Simulation summary

formula	functional	remark	log10[k∞(200 °C)/s⁻¹]	log10[k∞(300 °C)/s⁻¹]	log10[k∞(400 °C)/s⁻¹]
gas-phase reaction Zr(NMe2)3(O2CH) → ZrH(NMe2)3 + CO2	transition-state theory on ωB97M-V//PBE0-D3(BJ)	not checked against measurements; the saddle lies below the separated products	-7.1	-3.5	-1.0
gas-phase reaction ZnH(iPr) → ZnH2 + propene	transition-state theory on ωB97M(2)//PBE0-D3(BJ)	not checked against measurements	-7.5	-3.8	-1.3